Simulation summary

We ran PBEsol on BaAs2 (barium arsenide) (No. 15) and found that its formation energy is -0.81 eV atom⁻¹.
We ran SevenNet-l3i5 (machine-learned potential) on intermetallic Co4Rh (No. 87) (biaxially strained by +2% in the (001) plane, cell otherwise fixed) and found that its strain energy per atom is 11.45 meV/atom and its average in-plane stress (σxx + σyy)/2 (tensile > 0) is 7.494 GPa.
When Ag3TaSSe3 (R3m) is calculated with LDA, the ε(0) is 6.2.
When intermetallic Nb7Ir (No. 139) is calculated with PET-OMat-S (machine-learned potential), the formation energy is -0.21 eV atom⁻¹.